{"compound": "NiSi", "space_group": "Pnma", "system": "point defect Pᵢ, P kicks out one Si and occupies its site, PH₃ and H₂ partial pressures of 1 bar each, neglecting compound formation", "method": "PBEsol on rescaled r2SCAN geometries", "remark": "not checked against measurements; the lowest interstitial has a host atom off its site, which may take a high barrier to reach; in the undisturbed crystal it would dissolve less, bind to vacancies much more strongly and perhaps move faster", "log10 of the solubility in P atoms per host atom (100 °C)": -32.5, "log10 of the solubility in P atoms per host atom (400 °C)": -17.6, "log10 of the solubility in P atoms per host atom (800 °C)": -10.5}